Simulation summary

| Formula | System | Theory | Remark | Shear DW width (FK model) [nm] |
|---|---|---|---|---|
| R-type 2L-WS₂ in a sliding-induced stacking transition from AbA BcB to AbA CaC | vertical pressure P_z = 4 GPa, site labels in bottom-up order, uppercase anions | rev-vdW-DF2 | the same calculation in r2SCAN+rVV10 missed its lab check; sensitive to the choice of valence shells | 2.67 |
| parallel H-MoTe₂ bilayer switching from AbA BcB to AbA CaC stacking by interlayer sliding | under +4% biaxial strain, stacking listed bottom to top, anions in uppercase | optB86b-vdW | the same calculation in r2SCAN+rVV10 missed its lab check; sensitive to the choice of valence shells | 2.70 |